First-principles data

C10H22MnN4O16P4 (space group P-1), at 7.5 GPa / HSEsol (remark: doubtful) / electron band mass 7.47 mₑ
C$_{4}$H$_{12}$F$_{4}$O$_{2}$Se$_{2}$Sn$_{2}$ (space group P$\bar{1}$, no. 2), pressure: 2 GPa / r²SCAN+D3(BJ) / calculated E$_{g}$ 3.88 eV
La$_{8}$Pd$_{2}$Ag (space group C2/m, no. 12) / GGA-PBEsol / average volume per atom 28.9 Å³ per atom
Pb$_{2}$MgCdSn$_{2}$Se$_{6}$ (space group C2, no. 5), (010) plane strained biaxially by -0.5% / BEEF-vdW / calculated E$_{g}$ 0.26 eV